Relaxed structures from a DFT study of a free-standing (100) film of 6 cation layers cut from antipolar orthorhombic (Pbca) ZrO2; indexed on a 10.1 × 5.3 × 5.1 Å cell, with 2 × (O replaced by NH) on each face per 27 Å² cell

They can include metastable forms, forms that only their symmetry keeps from distorting, and reference structures, such as a clean host or a free molecule. Many lattices were held, and may come from another functional. Learned potentials proposed many of the starting structures, and made any amorphous part.

A film (4 H, 4 N, 20 O and 12 Zr atoms), relaxed in r2SCAN+rVV10:
40
Lattice="5.0853 0 0 0 5.2627 0 0 0 30.5" pbc="T T F"
H 3.055 4.088 7.002
H 1.627 3.292 7.162
N 2.405 3.691 7.672
O 4.929 4.074 7.956
Zr 3.878 2.887 9.188
Zr 1.167 4.939 9.178
O 0.038 1.342 9.843
O 2.569 1.219 9.908
O 2.549 3.927 10.416
N 0.014 3.91 10.537
Zr 3.827 0.163 11.375
Zr 1.289 2.424 11.401
O 0.658 0.666 12.32
O 3.239 1.992 12.307
O 3.201 4.605 13.13
O 0.702 3.266 13.188
Zr 3.837 2.809 14.088
Zr 1.29 5.077 14.09
O 5.078 1.254 15.016
O 2.533 1.375 15.017
O 2.553 3.895 15.482
O 0.008 4.016 15.484
Zr 3.797 0.193 16.41
Zr 1.249 2.461 16.411
O 4.384 2.004 17.311
O 1.885 0.665 17.37
O 1.848 3.279 18.192
O 4.428 4.605 18.18
Zr 3.798 2.846 19.099
Zr 1.26 5.106 19.125
N 5.072 1.36 19.963
O 2.537 1.343 20.083
O 2.518 4.051 20.591
O 5.049 3.928 20.656
Zr 3.92 0.331 21.321
Zr 1.209 2.382 21.311
O 0.158 1.195 22.543
N 2.682 1.579 22.828
H 3.461 1.98 23.337
H 2.032 1.183 23.498
